{"formula": "4H-SiC", "sg": "P63mc", "case": "F on C's site next to Sc on Si's site, 4H polytype, charge -1, spin 1/2, on the hexagonal site of Si and the quasi-cubic site of C, about Cs symmetry, nucleus: C with 4 Si at 1.88 to 1.89 Å, 6.36 Å from the atom with the most spin, mean of 2 alike", "xc": "r2SCAN on HSE06 geometries", "remark": "in a test radical the isotropic part was over 25% off the all-electron value", "carbon-13 contact hyperfine coupling [MHz]": 14.4, "dipolar ¹³C hyperfine coupling constant T (A∥ = a_iso + 2T) [MHz]": 0.90}